Calculated properties

Within r²SCAN, Tb₂BiO₂ (I4/mmm) is found to have a shear modulus G of 36.9 GPa, an elastic modulus of 95.5 GPa, a Poisson's ratio ν of 0.29, a density of 9.12 g cm⁻³, an inverse volume compressibility of 75.6 GPa and a universal anisotropy index A^U of 0.84.
Within r2SCAN+U, TlHg₂UF₆ (Fm3̄m) is found to have a DOS effective mass md* of the conduction band of 38 m_e, a conduction-band effective DOS at 300 K of 5.9e+21 cm^-3, a splitting between the lowest CB and the next like-spin CB of 0.00 eV, an E_CBM(opposite spin) − E_CBM of 0.07 eV, a hole eff. mass of 6.3 m_e and a hole DOS mass mdh of 5.6 m_e.
Within r2SCAN+U, Ag₂Co₃(P₂O₇)₂ (P1̄) is found to have a C11 of 157 GPa, a C12 of 81.4 GPa, a C13 of 76.3 GPa, a C22 of 188 GPa, a C23 of 79.3 GPa and a C33 of 132 GPa.
AgPd₂(PO₄)₂ (Fddd) was studied in r²SCAN, where its Ag 4d partial density of states at the Fermi level per eV per Ag atom equals 1.87, its Pd 4d partial density of states at the Fermi level per eV per Pd atom equals 0.59, its P 3p partial density of states at the Fermi level per eV per P atom equals 0.013 and its O 2p partial density of states at the Fermi level per eV per O atom equals 0.19.
Within r²SCAN, PdAu₅Zn₈ (I4̄) is found to have a CIE 1976 lightness of 94, an a* of -1, a b* value of 3 and a chroma C* of 3.
Within r²SCAN, K2MoH7 (C2/c) is found to have an effective density of states in the valence band at 300 K of 5.9e+20 cm^-3, a splitting between the top valence band and the next same-spin band of 0.01 eV and an energy distance to the opposite-spin VBM of 1.71 eV.
Rh₂IrPt (Pmmm) was studied in r²SCAN, where its Rh 4d partial density of states at the Fermi level per eV per Rh atom equals 1.19, its Ir 5d partial density of states at the Fermi level per eV per Ir atom equals 1.08 and its Pt 5d partial density of states at the Fermi level per eV per Pt atom equals 0.82.
Within r²SCAN, HfTaCu₂Ge₄ (P4mm) is found to have an intraband plasma frequency of 3.49 eV, a vF,rms of 6.74 ×10⁵ m/s, a resistivity–mean free path product (ρλ) of 28.3 ×10⁻¹⁶ Ω m², a minimum plasma energy ħω_p of 1.88 eV, a maximum Drude plasma frequency of 4.06 eV and a product of resistivity and electron mean free path along the most favourable axis of 21.3 ×10⁻¹⁶ Ω m².
C₁₂H₁₁NO₃ (P1̄) was studied in r2SCAN+rVV10, where its ratio of bulk to shear moduli (K/G) equals 2.16, its vl equals 3.66 km s⁻¹, its transverse elastic wave velocity vt equals 1.96 km s⁻¹, its average sound speed v_avg equals 2.19 km s⁻¹, its ΘD equals 314 K and its κL,min equals 0.98 W/m·K.
La2Al17 (R-3m) was studied in r²SCAN, where its Al–Al nearest-neighbor distance equals 2.66 Å and its La–Al nearest-neighbor distance equals 3.30 Å.
EuMgF4 (Cmcm) was studied in r²SCAN, where its shear modulus G equals 32.4 GPa, its elastic modulus equals 81.6 GPa, its Poisson's ratio ν equals 0.26, its density equals 5.20 g cm⁻³, its inverse volume compressibility equals 50.6 GPa and its universal anisotropy index A^U equals 1.9. Experimentally, it has a density of 5.21 g/cm³ (X-ray density, X-ray powder diffraction).
Within r²SCAN, LaYMgIn (F4̄3m) is found to have an Im ε_inter at ħω = 3 eV of 14 and an Im ε_inter at ħω = 5 eV of 4.2.